First-principles data

r2SCAN+rVV10 run on unsupported (111) nanosheet comprising 5 cationic layers of orthorhombic Pca21-HfO₂, polar axis: c, biaxial strain: +1.5%, adsorbates: none (remark: not checked against measurements) finished: polar displacement in the film's middle as a share of the bulk's (along the bulk's direction) = 78 %, polar displacement of the cations relative to the anions in the film's middle (in-plane magnitude) = 0.216 Å, polar displacement of the cations relative to the anions in the film's middle (toward the positive face) = 0.062 Å
r2SCAN+rVV10 run on unsupported (110) nanosheet comprising 6 cationic layers of orthorhombic Pca21-Hf₀.₅Zr₀.₅O₂, polar axis: c, ordering: alternate Hf and Zr planes, adsorbates: none (remark: not checked against measurements) finished: polar displacement in the film's middle as a share of the bulk's (along the bulk's direction) = 95 %, polar displacement of the cations relative to the anions in the film's middle (in-plane magnitude) = 0.276 Å, polar displacement of the cations relative to the anions in the film's middle (out-of-plane magnitude) = 0.000 Å
r2SCAN+rVV10 run on a free-standing (100) film of 6 cation layers cut from polar orthorhombic (Pca21) ZrO2, polar axis c, 1×2 cell, bare (remark: not checked against measurements) finished: polar displacement in the film's middle as a share of the bulk's (along the bulk's direction) = 78 %, polar displacement of the cations relative to the anions in the film's middle (in-plane magnitude) = 0.226 Å, polar displacement of the cations relative to the anions in the film's middle (out-of-plane magnitude) = 0.000 Å
r2SCAN+rVV10 run on free-standing wz-AlN(101̄0) (bulk space group P6_3mc, thickness of 6 cation layers), 2×1 lateral supercell (A = 31 Å²), top and bottom surfaces each carrying 4 H₂O (remark: not checked against measurements) finished: polar displacement in the film's middle as a share of the bulk's (along the bulk's direction) = 100 %, polar displacement of the cations relative to the anions in the film's middle (in-plane magnitude) = 0.590 Å, polar displacement of the cations relative to the anions in the film's middle (out-of-plane magnitude) = 0.000 Å